formula & symmetry & theory & remark & result & observed \\
\hline
ScZrW$_{4}$ & F-43m & DFT-r2SCAN & - & first-neighbor distance r(W–W) 2.69 angstrom; closest Sc–W contact distance 3.16 angstrom; closest Zr–W contact distance 3.16 angstrom & - \\
CaTi$_{4}$S$_{8}$ & C2/m & DFT-r2SCAN & metallic, and in good metals electrons carry most of the heat & Pugh's ratio B/G 1.63; speed of longitudinal sound waves 5.52 km/s; transverse sound velocity 3.21 km/s; v$_{m}$ 3.56 km/s; Debye temp. 381 K; minimum phonon thermal conductivity 0.86 W/(m K) & - \\
ScNb$_{2}$Ni$_{9}$ & P4/mmm & DFT-r2SCAN & - & E$_{f}$ -0.26 eV atom⁻¹ & - \\
Pd$_{5}$TlSb & P4/mmm & DFT-r2SCAN & - & Pd 4d projected DOS at the Fermi level (states/eV per Pd atom) 0.11; Tl 6s projected DOS at the Fermi level (states/eV per Tl atom) 0.040; Tl 6p projected DOS at the Fermi level (states/eV per Tl atom) 0.16; Sb 5s projected DOS at the Fermi level (states/eV per Sb atom) 0.022; Sb 5p projected DOS at the Fermi level (states/eV per Sb atom) 0.31 & - \\
fibrous red phosphorus (P) & - & r2SCAN+rVV10 & - & electron effective mass for density of states calculations 2.5 m₀; 300 K effective density of conduction-band states N$_{C}$ 9.8e+19 cm⁻³; energy difference between the first and second conduction bands 0.00 eV; effective hole mass 1.0 m₀; m$_{dh}$* 1.4 m₀; effective density of states at the valence band edge at 300 K 4.2e+19 cm⁻³ & P (black, Cmce): hole mass 0.17 m_e (principal component 1) \\
BaDyFe$_{4}$O$_{7}$ & P1 & r2SCAN+U & - & effective hole mass 7° away from the [111] direction 3.0 m₀; effective hole mass 12° away from the [1−11] direction 3.5 m₀; effective hole mass 12° away from the [1−1−1] direction 7.3 m₀ & - \\
ZnGa3Al4 & Imm2 & DFT-r2SCAN & - & plasma frequency 8.46 eV; √⟨v_F²⟩ 12.3 ×10⁵ m/s; ρ$_{0}$ × λ 9.02 ×10⁻¹⁶ Ω m²; minimum plasma frequency 7.91 eV; largest intraband plasma frequency 8.78 eV; resistivity scaling figure of merit ρλ for the best axis 8.22 ×10⁻¹⁶ Ω m² & - \\
ZnCoP$_{2}$O$_{7}$ & P-1 & r2SCAN+U & - & stiffness matrix element C$_{45}$ -1.4 GPa; stiffness matrix element C$_{46}$ 5.3 GPa; stiffness matrix element C$_{56}$ -1.1 GPa & - \\
Zr$_{5}$NbN$_{6}$ & C2/m & DFT-r2SCAN & - & plasma frequency 6.24 eV; √⟨v_F²⟩ 7.34 ×10⁵ m/s; ρ$_{0}$ × λ 9.99 ×10⁻¹⁶ Ω m²; minimum plasma frequency 6.03 eV; largest intraband plasma frequency 6.60 eV; resistivity scaling figure of merit ρλ for the best axis 9.15 ×10⁻¹⁶ Ω m² & - \\
Na$_{2}$ZrOsO$_{6}$ & Fm-3m & DFT-r2SCAN & - & Zr 4d projected DOS at the Fermi level (states/eV per Zr atom) 0.080; Os 5d projected DOS at the Fermi level (states/eV per Os atom) 1.35; O 2p projected DOS at the Fermi level (states/eV per O atom) 0.23 & - \\
Cu$_{14}$AgGa & Amm2 & DFT-r2SCAN & - & E$_{f}$ 0.02 eV atom⁻¹ & - \\
Yb(OH)$_{2}$Cl & P2$_{1}$/m & r2SCAN+rVV10 shifted to the HSE06 gap & - & direct absorption onset at α = 1 μm⁻¹ 4.04 eV; computed onset energy in excess of the band gap E$_{g}$ 0.02 eV; direct absorption onset at α = 10 μm⁻¹ 4.21 eV; direct optical absorption coefficient α at λ = 589 nm 0.00 per μm; theoretical maximum power conversion efficiency of a 0.5 μm thick solar cell from direct absorption 0.0 % & - \\